DFT results

the gas-phase TiH3I···SiH4 adduct formed prior to ligand exchange to TiH4 and SiH3I (spin-zero state) was studied in ωB97X-D3(BJ), where its H-Si Mayer bond order (additional bond between the two reactants) equals 0.28 and its total Hirshfeld charge on the first reactant's atoms equals -0.15 e.